Relaxed structures from a DFT study of the gas-phase ligand exchange SiH3I + AlH3 → SiH4 + AlH2I

They can include metastable forms and fragments. Learned potentials proposed many of the starting structures.

The reactants' complex (1 Al, 6 H, 1 I and 1 Si atoms, singlet), relaxed in ωB97X-D3(BJ):
9
pbc="F F F"
Si -1.234 0.581 0.991
H -1.983 0.615 2.268
H -2.138 0.691 -0.167
H -0.133 1.562 0.983
I -0.2 -1.644 0.913
Al 1.363 -0.525 -1.151
H 0.185 0.472 -1.568
H 1.613 -1.831 -2.02
H 2.527 0.077 -0.249
